orthorhombic Ta₃Al₅ [Fmm2]; OFR2; volume: 16 Å³ per atom